1. CaYRu$_2$Si$_2$ (calcium yttrium ruthenium silicide) [P4mm, tetragonal]: HSE06 near-Fermi-level density of states (DOS, window half-width ≈ 0.2 eV) 0.416 states/eV per atom